{"formula": "AsGa4NP2", "sg": "Cm, #8", "case": "silicon-on-nitrogen substitution (SiN), 1 out of 4", "xc": "HSE06 hybrid DFT", "computed widest gap in the density of states around EF [eV]": 0.869, "computed E_LUMO − E_HOMO [eV]": 0.000}
{"formula": "AlFe2Mn", "sg": "I4/mmm, #139", "xc": "HSE06 hybrid DFT", "computed widest gap in the density of states around EF [eV]": 0.267, "computed E_LUMO − E_HOMO [eV]": 0.267, "max. atomic spin moment ms [Bohr magnetons]": 3.193}
{"formula": "GeSi4Sn", "sg": "I-4m2, #119", "case": "neutral germanium-on-tin antisite defect (GeSn), periodic cell with 30 atoms", "xc": "DFT (PBEsol)", "computed widest gap in the density of states around EF [eV]": 0.284, "computed E_LUMO − E_HOMO [eV]": 0.284}
{"formula": "AlBrI2", "sg": "Cm", "xc": "HSE06+D3(BJ)", "computed widest gap in the density of states around EF [eV]": 3.355, "computed E_LUMO − E_HOMO [eV]": 3.355}